Calculated properties

Crystal, System, Functional, Remark, Result
single In adatom on α-cristobalite SiO2(101) with 4.9 single silanols per nm², unreacted with the surface, rev-vdW-DF2, the same calculation in r2SCAN+rVV10 missed its lab check, "−E_ads, relative to the free atom (positive for stable adsorption) 0.61 eV"
"Ni at the [1-210](10-11) STGB in hcp Ru (tilt axis [1-210], boundary plane (10-11))", "substituting for Ru 1.9 Å from the boundary plane, one solute atom per 0.66 nm²", DFT (r2SCAN), this method missed its lab check, E_seg vs. substitutional solute in bulk Ru (E_seg < 0: segregation favored) -0.12 eV
a-InGaZnO4, "O atom (bonded to 1 In, 1 Ga and 1 Zn at 1.79 to 2.14 Å), defect-free, quenched sample 5", DFT (r2SCAN), such values missed their lab check; a learned potential made the glass, nuclear quadrupole coupling constant C_Q of ¹⁷O 5.50 MHz; electric field gradient asymmetry parameter 0.65
reaction Mo((CH3)3CN)2(N(CH3)2)2* → Mo((CH3)3CN)2(CH3NCH2)(N(CH3)2)* + H* on Mo(110), -, harmonic transition-state theory on rev-vdW-DF2, this method missed its lab check on barriers, "log10(k1/s⁻¹), forward step, T = 200 °C 9.9; log10(k1/s⁻¹), forward step, T = 300 °C 10.5; log10(k1/s⁻¹), forward step, T = 400 °C 10.9; log₁₀(k_−1/s⁻¹), reverse step, per site with θ = 1 for each reacting adsorbate, T = 300 °C 0.7; reactive sticking coefficient at 300 °C (log10) 0.0"